DFT results

Calculations on a surface Ru atom (bonded to 2 H and 9 Ru; level with the adsorbate-free surface's top heavy atom; one of 3 alike) beside reacted Ta(NtBu)(NEt2)3 (turned into C16H40N4Ta (with H from the slab, with no bond to the surface)) on H-covered Ru(0001) (θ = 1 ML, fcc sites) (0.63 nm⁻² coverage) with r2SCAN on r2SCAN+rVV10 geometries (remark: other products may be lower) yield a Bader charge on Ru in the ground state of 0.10 e and an atoms-in-molecules (AIM) charge on Ru with the core vacancy present and its charge counted of -0.20 e.
Calculations on an extra Ru atom in amorphous WO3 (charge +1, mean over cells' lowest sites) with DFT-r2SCAN (remark: a learned potential made the glass; charge or spin leaves the guest in some cells) yield a Bader partial charge of ruthenium of 1.48 e and a total spin magnetic moment of 1 μ_B.